orthorhombic Ga1 Mn2 Pd8 (space group Immm) by r2SCAN meta-GGA → density of states at the Fermi level 0.46 per eV per atom
tetragonal Ag1 Au1 Si2 Yb1 (space group I4̄m2) by r2SCAN meta-GGA → reflectance dip wavelength 420 nm, R at the reflectance dip 42 %